Ge5C7 in Cm by DFT (PBEsol) => electronic density of states near the Fermi level (within about 0.4 eV) 0.191 states/eV per atom
monoclinic La₃Cu₂Cd₄ in No. 12 by r2SCAN meta-GGA => mean distance d_avg of the 3 nearest atoms from the Cd site 2.826 Å